Calculated properties

Task: estimate the PBEsol + Landauer transport result for fcc-Ir GB Σ17(530) (symmetric tilt about [001]) (remark: the same calculation in r2SCAN missed its lab check).
Answer: RA 0.516 fΩ m², mean reflection coefficient for electrons 51.5 % and Landauer conductance per unit cross-sectional area 0.9986 ×10¹⁵ S/m²

Q: What does LAK + Landauer transport give for the (224̄3)[11̄00] symmetric tilt GB in hcp Os (remark: the same calculation in r2SCAN missed its lab check)?
A: The RA is 0.892 fΩ m², the mean reflection coefficient for electrons is 53.4 % and the Landauer conductance per unit cross-sectional area is 0.5985 ×10¹⁵ S/m².

Q: What does r2SCAN + Landauer transport give for the bcc Mo(110) / Mo-terminated W5Si3-type Mo5Si3(110) junction (listed from the bottom up, matched at 18:4 surface cells, strained by up to 1.8%, each crystal's close-packed rows turned from the last one's by 7°) (remark: this method missed its lab check on sharp joins of pure metals; an idealized interface; may not be converged)?
A: The RA is 2.65 fΩ m², the R̄ (incident from bottom Mo) is 78.7 %, the mean electron reflection probability, upper Mo₅Si₃ side is 49.4 % and the Landauer conductance per unit cross-sectional area is 0.2415 ×10¹⁵ S/m².

Q: What does r2SCAN + Landauer transport give for the B20 CoSi(001) / 28.6 O atoms per nm² / B20 CoSi(001) junction (listed from the bottom up, close-packed rows parallel) (remark: this method missed its lab check on sharp joins of pure metals; an idealized interface; may not be converged; sensitive to the cell, as the crystal has few channels; tunneling, so only an order of magnitude; a lower structure may exist)?
A: The RA is 33000 fΩ m², the mean reflection coefficient for electrons is 100 % and the Landauer conductance per unit cross-sectional area is 3.03e-05 ×10¹⁵ S/m².

Task: estimate the r2SCAN + Landauer transport result for the Σ13 (320)[001] symmetric tilt grain boundary in rock-salt TaC (remark: this method missed its lab check on pure metals' clean boundaries; may not be converged).
Answer: RA 1.38 fΩ m², mean reflection coefficient for electrons 59.6 % and Landauer conductance per unit cross-sectional area 0.4314 ×10¹⁵ S/m²

Task: estimate the LAK + Landauer transport result for the MnP-type NiSi(010) / 7 F atoms per nm² / MnP-type NiSi(010) junction (listed from the bottom up, close-packed rows parallel) (remark: the same calculation in r2SCAN missed its lab check on sharp joins of pure metals; an idealized interface; a lower structure may exist).
Answer: RA 2.40 fΩ m², mean reflection coefficient for electrons 57.1 % and Landauer conductance per unit cross-sectional area 0.2378 ×10¹⁵ S/m²

Q: What does LAK + Landauer transport give for the (115)[1-10] symmetric tilt grain boundary in C11b MoSi2 (remark: the same calculation in r2SCAN missed its lab check on pure metals' clean boundaries; sensitive to the cell, as the crystal has few channels)?
A: The RA is 10.5 fΩ m², the mean reflection coefficient for electrons is 55.7 % and the Landauer conductance per unit cross-sectional area is 0.05290 ×10¹⁵ S/m².

Q: What does LAK + Landauer transport give for the N-terminated rock-salt TaN(111) / bcc W(110) junction (listed from the bottom up, matched at 5:6 surface cells, strained by up to 1%, each crystal's close-packed rows turned from the last one's by 19°) (remark: the same calculation in r2SCAN missed its lab check on sharp joins of pure metals; an idealized interface)?
A: The RA is 2.33 fΩ m², the average electron backscattering probability at the interface for incidence from the lower TaN is 82.1 %, the mean electron reflectance for downward incidence from the upper W is 58.1 % and the Landauer conductance per unit cross-sectional area is 0.3001 ×10¹⁵ S/m².